DFT results

P63/mmc BN(0001) on P-1 HfZrO4(101) [baddeleyite (-101)] was studied in r2SCAN+rVV10, where its work of separation equals 0.53 J/m², its shortest distance across equals 1.52 Å and its interface dipole equals 0.64 eV.